DFT results

Compound	Space group	System	Method	Result
potassium lanthanum beryllium nitride (KLaBe4N4)	P4/nbm	gap: HSE06, wavelength: 589, thickness: 500	r²SCAN with independent particles and HSE06's gap	spread in the absorption edge across light polarizations 0.25 eV; α at λ = 589 nm 0.00 per μm; maximum theoretical power conversion efficiency (PCE) of a solar absorber layer 500 nm thick 1.2 %; ion-clamped dielectric constant within the independent-particle approximation (IPA) 4.42; νd 19.9
Li2ZnSiO4	Pc	gap: G0W0, wavelength: 589, thickness: 500	r²SCAN with independent particles and G0W0's gap	spread in the absorption edge across light polarizations 0.20 eV; α at λ = 589 nm 0.00 per μm; ion-clamped dielectric constant within the independent-particle approximation (IPA) 2.56; νd 83.7
rubidium calcium magnesium chloride (Rb2CaMgCl6)	I4/m	gap: HSE06, wavelength: 589, thickness: 500	r²SCAN with independent particles and HSE06's gap	spread in the absorption edge across light polarizations 0.03 eV; α at λ = 589 nm 0.00 per μm; ion-clamped dielectric constant within the independent-particle approximation (IPA) 2.76; νd 48.8
calcite-type AlBO3	R-3c	gap: HSE06, wavelength: 193, thickness: 500	r²SCAN with independent particles and HSE06's gap	spread in the absorption edge across light polarizations 0.11 eV; α at λ = 193 nm 0.00 per μm; ion-clamped dielectric constant within the independent-particle approximation (IPA) 2.92; νd 92.9
TaS2Cl2	C2/m	gap: HSE06, wavelength: 589, thickness: 500	r²SCAN+rVV10 with independent particles and HSE06's gap	spread in the absorption edge across light polarizations 1.06 eV; α at λ = 589 nm 0.00 per μm; maximum theoretical power conversion efficiency (PCE) of a solar absorber layer 500 nm thick 8.6 %; ion-clamped dielectric constant within the independent-particle approximation (IPA) 5.64
Lu3O3SCl	R-3m	gap: HSE06, wavelength: 589, thickness: 500	r²SCAN+rVV10 with independent particles and HSE06's gap	spread in the absorption edge across light polarizations 0.55 eV; α at λ = 589 nm 0.00 per μm; ion-clamped dielectric constant within the independent-particle approximation (IPA) 4.37; νd 35.7
zinc beryllium oxide (ZnBeO2)	Pna2_1	gap: HSE06, wavelength: 589, thickness: 500	r²SCAN with independent particles and HSE06's gap	spread in the absorption edge across light polarizations 0.10 eV; α at λ = 589 nm 0.00 per μm; ion-clamped dielectric constant within the independent-particle approximation (IPA) 3.28; νd 48.2
AlGaSiO5	P-1	gap: G0W0, wavelength: 589, thickness: 500	r²SCAN with independent particles and G0W0's gap	spread in the absorption edge across light polarizations 0.21 eV; α at λ = 589 nm 0.00 per μm; ion-clamped dielectric constant within the independent-particle approximation (IPA) 2.82; νd 98.5